First-principles data

AgInSnTe<sub>4</sub> (space group I-4, No. 82) was studied in r2SCAN, where its powder d<sub>eff</sub> equals 194 pm/V, its maximum second-order NLO coefficient d for co-polarized fundamental and SH waves equals 265 pm/V and its Miller's delta equals 0.219 pm/V. Within r2SCAN, 19H-SiC is found to have a powder d<sub>eff</sub> of 5.97 pm/V, a maximum second-order NLO coefficient d for co-polarized fundamental and SH waves of 9.62 pm/V and a Miller's delta of 0.034 pm/V. Within r2SCAN, MgS (space group F-43m, No. 216) is found to have a powder d<sub>eff</sub> of 1.18 pm/V, a maximum second-order NLO coefficient d for co-polarized fundamental and SH waves of 1.61 pm/V, a refractive index (RI) of 1.939 and a Miller's delta of 0.056 pm/V. Experimentally, MgS (Fm-3m) has a refractive index of 2.271 (at 589 nm, 298 K). Within r2SCAN, AgCN (space group R3m, No. 160) is found to have a powder d<sub>eff</sub> of 1.08 pm/V, a maximum second-order NLO coefficient d for co-polarized fundamental and SH waves of 1.46 pm/V and a Miller's delta of 0.061 pm/V. Mg2HgTe3 (space group Cc) was studied in r2SCAN, where its powder d<sub>eff</sub> equals 42.3 pm/V, its maximum second-order NLO coefficient d for co-polarized fundamental and SH waves equals 65.3 pm/V and its Miller's delta equals 0.242 pm/V. Within r2SCAN, ordered MgSe<sub>0.5</sub>S<sub>0.5</sub> (space group I-42d, No. 122) is found to have a powder d<sub>eff</sub> of 1.93 pm/V, a maximum second-order NLO coefficient d for co-polarized fundamental and SH waves of 2.64 pm/V and a Miller's delta of 0.070 pm/V. Within r2SCAN, LaScGe<sub>2</sub>O<sub>7</sub> (space group C2, No. 5) is found to have a powder d<sub>eff</sub> of 0.88 pm/V, a maximum second-order NLO coefficient d for co-polarized fundamental and SH waves of 1.50 pm/V and a Miller's delta of 0.052 pm/V. Within r2SCAN, Mg<sub>2</sub>Si<sub>5</sub>N<sub>8</sub> (space group Cc, No. 9) is found to have a powder d<sub>eff</sub> of 0.76 pm/V, a maximum second-order NLO coefficient d for co-polarized fundamental and SH waves of 1.53 pm/V and a Miller's delta of 0.031 pm/V. Al<sub>2</sub>Se<sub>3</sub> (space group Cc, No. 9) was studied in r2SCAN, where its powder d<sub>eff</sub> equals 5.05 pm/V, its maximum second-order NLO coefficient d for co-polarized fundamental and SH waves equals 8.96 pm/V and its Miller's delta equals 0.062 pm/V. WTe<sub>2</sub> (space group R3m, No. 160) was studied in r2SCAN, where its powder d<sub>eff</sub> equals 24.6 pm/V, its maximum second-order NLO coefficient d for co-polarized fundamental and SH waves equals 29.9 pm/V and its Miller's delta equals 0.010 pm/V. BaTaVO<sub>6</sub> (space group P3, No. 143) was studied in r2SCAN, where its powder d<sub>eff</sub> equals 6.64 pm/V, its maximum second-order NLO coefficient d for co-polarized fundamental and SH waves equals 9.98 pm/V and its Miller's delta equals 0.200 pm/V. Ag2B2SeS3 (space group C2) was studied in r2SCAN, where its powder d<sub>eff</sub> equals 17.8 pm/V, its maximum second-order NLO coefficient d for co-polarized fundamental and SH waves equals 30.7 pm/V and its Miller's delta equals 0.067 pm/V.